Q: What does HSE06 ΔSCF on r2SCAN+rVV10 geometries give for a surface O atom (bonded to H, Ga and In, and to Ga of the adsorbate; donating an H bond to O; 2.0 Å below the adsorbate-free surface's top heavy atom) beside the adsorbed product of the step O-H* + O-GaMe2* → (O)2GaMe* + CH4 (earlier: GaMe3 binds at O-H and loses Me as CH4) on a-InGaZnO4 with OH coverage of 6.9 nm⁻² (coverage 0.86 per nm²) (remark: its lab check passed, but had no case like this; one small patch, and a learned potential made the glass; the surface is metastable, as it has a lower form; the product may have lower forms)?
A: The EB(O 1s) (adsorbate-free surface E_vac = 0, calibrated to one experimental line) is 536.16 eV and the O 1s chemical shift referenced to the substrate's own O 1s line is 1.62 eV.

Q: What does r2SCAN+rVV10 give for the reaction O-H* + SiCl4 + NH3 → O-SiCl3* + NH3·HCl (first ligand exchange) on α-cristobalite SiO2(101) with 4.9 single silanols per nm² (1.63 nm² cell)?
A: The highest occupied level of the slab relative to the vacuum level before the reaction is -8.31 eV and the slab ε_LUMO referenced to the vacuum level (before reaction) is -1.59 eV.

Q: What does r²SCAN give for Y on Zr's site next to interstitial H in monoclinic ZrO2 (P21/c) (charge 0, atom: Y with 7 O at 2.16 to 2.36 Å and 1 H at 2.73 Å, part of the defect)?
A: The net Bader charge on Y in the ground state is 2.23 e.

Q: What does harmonic transition-state theory on RPBE//rev-vdW-DF2 give for the reaction TiCpCl3* → TiCl3* + (Cp)* on Al-terminated Al3Ti(110) precovered with 7.1 CH3 per nm² (1.4 nm² cell) (remark: the layer has a lower arrangement that the search missed; the program warned about an electronic state; the layer rearranges into a lower form than its reference; the search may have missed a lower arrangement of the layer; the layer is metastable; only an estimate, as no saddle converged; may be too fast, as any rise to the separated fragments isn't counted)?
A: The base-10 logarithm of the reaction probability per incident gas molecule at 300 °C, if not blocked by the layer is -50.4.

Q: What does r²SCAN give for the recoil ejection of F from the surface of Si(110) with an on-top H monolayer (one per top Si) in which F replaces H at an areal density of 4.8 nm⁻² (kick along the outward normal to the F atom, which has 1 F-Si bond to the surface and lies 0.01 Å below the highest atom, 1.25 nm² cell at 0 K) (remark: this method missed its lab check on differences between elements' cohesive energies)?
A: The rigid dissociation energy for loss of neutral F (no atoms relaxed) is 5.77 eV.

Q: What does r²SCAN give for Ni substituting for Ti at the (131) twin boundary in C54 TiSi2 (one solute atom per 0.73 nm², with a the shortest axis and c the longest) (remark: not checked against measurements)?
A: The Rice-Wang ΔW_sep per solute, most favorable free-surface site on either side of the fracture (< 0 embrittling) is -1.34 eV, the change in ideal work of separation per area, solute in its most stable free-surface site on either side is -0.29 J/m² and the E_seg^FS (substitutional in bulk TiSi2 → lowest-energy site on either fracture surface, negative = bound) is -2.13 eV.

Q: What does r2SCAN+rVV10 give for the polar Pca2₁ phase of ZrO2 with 6.25 cat.% Ga and compensating vacancies on 1.56% of O sites ((111) film at +1% biaxial strain, one quasi-random Zr30Ga2O63 cell, lowest unconstrained path found for polarization reversal in 32 formula units) (remark: not checked against measurements)?
A: The ΔEsw (switching barrier) is 24.6 meV per formula unit.

Task: estimate the CCSD(T)//ωB97X-D3(BJ) result for gaseous Te(NHMe)(NEtMe) (name: (ethylmethylamido)(methylamido)tellurium) (remark: not checked against measurements).
Answer: vertical ionisation energy (VIE) 7.93 eV, adiabatic electron affinity Eea 0.35 eV and anion VDE 1.48 eV

Task: estimate the r2SCAN on HSE06 geometries result for interstitial Rh in α-Al2O3 (R-3c) (charge 0, spin 1/2, about C1 symmetry).
Answer: combined contribution of all aluminum atoms to the net spin magnetisation -0.03 electrons, combined contribution of all oxygen atoms to the net spin magnetisation 0.23 electrons and combined contribution of all rhodium atoms to the net spin magnetisation 0.80 electrons

Task: estimate the r²SCAN result for an In atom (bonded to 5 O; 3.21 Å from the defect) at interstitial H (charge -1; as H on metal; nearest metals Ga at 1.7 Å, In at 1.9 Å, In at 2.9 Å, In at 3.2 Å and Ga at 3.6 Å) in In-Ga-O in the amorphous phase (In:Ga at. ratio 2:1) (remark: such values missed their lab check, which had only other elements; a learned potential made the glass; usually not the lowest form at this charge).
Answer: ¹¹⁵In NMR quadrupolar coupling parameter C_Q 266 MHz and electric field gradient asymmetry parameter 0.57

Q: What does r2SCAN+rVV10 with HSE06 band edges give for the K_i defect in rhombohedral antimony telluride (in the growth that favours it most, with chemical potentials relative to the elements of -2 eV for K) (remark: an unsure finite-size correction; a lower state may be missing; not converged with the cell's size; not checked against measurements)?
A: The E_form at the VBM (q = +1) is 1.32 eV and the defect formation enthalpy with the Fermi energy at midgap is 1.53 eV.

Task: estimate the rev-vdW-DF2 result for the reaction CHCHCCHCHCHCO* → CHCHCCHCHCHC* + O* on Rh(100) (remark: not checked against measurements).
Answer: reaction energy relative to isolated adsorbed species, without coadsorbate interactions 0.32 eV

Q: What does r2SCAN+rVV10 give for the reaction CH3* + H* → CH4(g) (recombinative desorption) at an adatom and the nearest rest atom (Ge-CH3 and Ge-H) on otherwise clean germanium(111)-2×2 with adatoms (1.66 nm² cell) (remark: not checked against measurements)?
A: The energy of reaction to the separated products is 0.27 eV, the ΔE(ads. products), pre-desorption reaction energy is 0.18 eV and the ΔE_des of the gaseous product is 0.09 eV.

Task: estimate the r2SCAN on HSE06 geometries result for a nearest-neighbor Mn_Ga–Si_Ga pair in alpha-gallium nitride (charge +1, spin 2, about Cs symmetry, nucleus: N with 1 Mn at 1.94 Å and 3 Ga at 1.95 to 1.98 Å, 1.94 Å from the atom with the most spin).
Answer: ¹⁴N quadrupole coupling constant e²qQ/h 0.74 MHz and N↑ − N↓ in the atom's Voronoi cell -0.022 electrons

Task: estimate the harmonic transition-state theory on optB88-vdW//rev-vdW-DF2 result for the reaction SiCl3OH* → SiCl3* + OH* on Si-terminated tetragonal WSi2(112) precovered with 12.9 O per nm² (1.24 nm² cell) (remark: the same calculation in rev-vdW-DF2 missed its lab check on clean surfaces' barriers; the surface itself rearranges; it may split as it lands; may include a further rebuilding of the surface; only an estimate, as no saddle converged).
Answer: decadic logarithm of the forward rate coefficient in s⁻¹ at 200 °C -4.6, decadic logarithm of the forward rate coefficient in s⁻¹ at 300 °C -1.4 and decadic logarithm of the forward rate coefficient in s⁻¹ at 400 °C 0.9

Q: What does HSE06 give for a nearest-neighbor S_C–H_i pair in cubic diamond (carbon) (net spin 1 μB at charge 0 and 0 μB at charge -1) (remark: such values missed their lab check)?
A: The Franck–Condon shift dFC in charge state 0, from the geometry of charge state -1 is 0.30 eV, the Huang-Rhys parameter for charge state 0, from the relaxed geometry of charge state -1 is 4.8, the 1D effective phonon energy ħΩ, charge 0, 0/-1 CCD is 63 meV, the Franck–Condon shift dFC in charge state -1, from the geometry of charge state 0 is 0.22 eV, the Huang-Rhys parameter for charge state -1, from the relaxed geometry of charge state 0 is 3.7 and the 1D effective phonon energy ħΩ, charge -1, 0/-1 CCD is 60 meV.

Q: What does RPBE on r2SCAN geometries give for the Cr_Si defect in pentatitanium trisilicide (Ti5Si3) (No. 193)?
A: The magnetic moment on the Cr atom is 0.78 Bohr magnetons.

Q: What does HSE06 ΔSCF on r2SCAN geometries give for the Ru_Ga defect in CuAu-I ordered In0.5Ga0.5As (No. 115) (In and Ga in alternate (001) planes (the real alloy is mostly random), charge +1, atom: Ga with 4 As at 2.47 to 2.53 Å, 4.1 Å from the defect) (remark: such values missed their lab check, which had only other elements; one k-point can split like atoms by about 0.3 eV)?
A: The EB(Ga 2p) − EB(Ga 2p, perfect crystal) is 0.15 eV.

Q: What does TASK on r2SCAN geometries give for Cl_O-doped cubic SrTiO3 (Pm-3m) at 4.17% O-site occupancy (2.1×10^21 cm^-3) (periodic array of neutral dopants, at the undoped r2SCAN lattice, no spin-orbit coupling) (remark: the same calculation in HSE06 missed its lab check; forms that distort the whole host were lower)?
A: The optical effective mass of the conduction electrons is 0.798 m_0 and the bare plasma energy is 1.90 eV.

Task: estimate the PBEsol result for migration of the Ag interstitial in fluorite calcium fluoride (path: the lowest for long-range travel, charge 0) (remark: the supercell may bias an open shell's anisotropy; not checked against measurements).
Answer: biaxial strain sensitivity of the activation energy for migration, (001) plane, tension positive, signed minimum over orientations -8 meV/%, rate of change of the diffusion barrier with equibiaxial tensile strain in the (001) plane, highest value over orientations 0 meV/%, smallest signed change in migration barrier per unit tensile strain over all orientations, uniaxial stress along [110] -36 meV/% and maximum strain derivative of the migration barrier over orientations, uniaxial stress along [110] (tensile strain positive) 37 meV/%

Q: What does harmonic transition-state theory on optB88-vdW//rev-vdW-DF2 give for the surface reaction Al(C2H5)(ads) + H(ads) → Al(ads) + C2H6(ads) on Al-terminated NiAl(100) (remark: the same calculation in rev-vdW-DF2 missed its lab check on barriers)?
A: The log10 k_fwd (s⁻¹ per site, unit coverages) at 200 °C is -7.2, the log10 k_fwd (s⁻¹ per site, unit coverages) at 300 °C is -3.7, the log10 k_fwd (s⁻¹ per site, unit coverages) at 400 °C is -1.2 and the log10 of the backward rate constant in site⁻¹ s⁻¹ at 300 °C and unit coverages is -0.5.

Q: What does r2SCAN with HSE06 band edges give for K on Al's site in MgAl2O4 spinel (Fd-3m) (with the pure elements as reservoirs) (remark: not converged with the cell's size; not checked against measurements)?
A: The defect formation enthalpy with the Fermi energy at midgap is 8.34 eV and the q minimizing the formation energy E_f(q) at EF = Eg/2 above the VBM is -2 e.

Task: estimate the optB88-vdW//rev-vdW-DF2 result for the decomposition of AlCl3* to AlCl2* + Cl* over aluminum-terminated Al3Ta(110) with preadsorbed iodine (5.7 atoms/nm²) (1.4 nm² cell) (remark: the same calculation in rev-vdW-DF2 missed its lab check on clean surfaces' barriers).
Answer: intrinsic activation energy of the surface step, from the adsorbed reactant 0.62 eV

Q: What does r2SCAN+rVV10 give for the etch step F2(g) → F (on a further Si) + F (on the site's own Ge), with the surface's Si-Ge and Ge-Si parted, and Si-Ge formed (the first reaction of F2 near the Ge-Ge back bond of (*Ge)(*Si)(*SiH)GeH) on Si0.5Ge0.5(100)-2×1 with one H saturating the dangling bond of each dimer atom (at a site with one Ge that starts bonded to H at 1.54, Si at 2.40, Si at 2.46 and Ge at 2.44 Å, 1.22 nm² cell) (remark: one random arrangement of the alloy)?
A: The change Δp in the outward component of the cell's electric dipole moment from the starting surface to the final state with products adsorbed is -0.29 e Å.

Q: What does HISS give for the W_i defect in monoclinic hafnium oxide (No. 14) (net spin 0 μB at charge +2 and 1 μB at charge +1) (remark: the host also self-traps holes; such values missed their lab check)?
A: The vertical emission energy for radiative hole capture at charge state +1 is 3.24 eV and the vertical photoionization energy for hole emission from charge state +2 is 6.07 eV.

Q: What does ωB97M-V/SMD//B3LYP-D4 with 12 explicit outer waters and a learned potential's vibrations give for the aqueous conversion of [Ru(C2H7NO)2(H2O)2]²⁺ (octahedral, singlet, ligand bound by 2 alcohol OH and 2 amine N, protonated at coordinated alcohol O ×2) to [Ru(C2H7NO)2(H2O)4]²⁺ (octahedral, singlet, ligand bound by 2 amine N, protonated at alcohol O ×2) (balanced by liquid water; ligand, in any protonation state: ethanolamine) (remark: not checked against measurements; unsure by about 10 kJ/mol)?
A: The standard ΔG at 25 °C is 18.0 kJ/mol.

Q: What does LC-ωPBE-D3(BJ)/SMD//B3LYP-D4 with no outer waters give for [SnCl2(H2O)] + Cl⁻ = [SnCl3]⁻ + H2O in water (remark: the same calculation in ωB97M-V/SMD missed its lab check; the method's mean absolute error on like measurements is 10.4 log units)?
A: The log10 of the association constant at 25 °C is 9.2.

Q: What does r2SCAN+rVV10 give for the reaction Al-O + NH3 → Al-NH2 + H-O of one molecule with one Al-O bond in a-LaAlO3 (at one 1.79 Å bond picked as typical, with the attacked Al bonded to 4 O, and the leaving O to 2 Al and 1 La at angles of 93° and 126° to the bond, with the molecule beside it, before it reacts) (remark: a learned potential made the glass; other bonds change too)?
A: The atoms-in-molecules (AIM) charge on the Al undergoing attack is 2.47 e, the Bader charge of the leaving oxygen is -1.63 e, the AIM charge on the nitrogen atom from the reactant molecule is -1.46 e and the atoms-in-molecules (AIM) net charge of the transferred hydrogen is 0.53 e.

Task: estimate the BEEF-vdW on rev-vdW-DF2 geometries result for an ordered monolayer of the carboxylic acid C7H6O2 (R-COOH → RCOO* + H*, R = phenyl, H* on a surface anion) on clean rutile TiO2 (110) surface (5.23 molecules per nm², 2 per cell) (remark: not checked against measurements; sensitive to the slab's thickness; not every molecule is bonded to the surface; protons moved, so the layer isn't quite the equation's product).
Answer: reaction energy per molecule relative to the uncoated surface and gas-phase molecules (negative = favorable) -1.16 eV

Task: estimate the r2SCAN ΔSCF on r2SCAN+rVV10 geometries result for a surface O atom (bonded to 2 Ga, and to Al of the adsorbate; 1.8 Å below the adsorbate-free surface's top heavy atom) beside the adsorbed product of the step O-H* + AlMe2(OiPr) → O-AlMe(OiPr)* + CH4 on hydroxylated β-Ga2O3(010), with 5.8 terminal OH and 5.8 bridging OH per nm² (coverage 0.73 per nm²) (remark: its lab check passed, but had no case like this; the product may have lower forms).
Answer: EB(O 1s) (adsorbate-free surface E_vac = 0, calibrated to one experimental line) 535.67 eV, O 1s chemical shift referenced to the substrate's own O 1s line -0.07 eV, O 1s XPS shift due to initial-state effects, measured from the substrate's own peak -0.45 eV and O 1s XPS shift due to final-state effects, measured from the substrate's own peak 0.38 eV

Task: estimate the r2SCAN with HSE06 band edges result for the Cr_i defect in ferroelectric strontium bismuth tantalate (remark: a lower state may be missing; such peaks were too low in GaN).
Answer: peak photon energy emitted if electron capture by the +5 charge state is radiative 0.88 eV

Q: What does HSE06 on r2SCAN geometries give for an In atom (bonded to 5 O; 2.43 Å from the defect) at an O vacancy (charge +2; the missing O was bonded to 3 In and 1 Zn; nearest metals Zn at 2.1 Å, In at 2.4 Å, In at 2.5 Å, In at 3.0 Å and Zn at 3.7 Å) in In-Zn-O in the amorphous phase (In:Zn at. ratio 2:1) (remark: such values missed their lab check, which had only other elements; a learned potential made the glass; includes a lasting rearrangement of the glass)?
A: The ¹¹⁵In NMR quadrupolar coupling parameter C_Q is 317 MHz.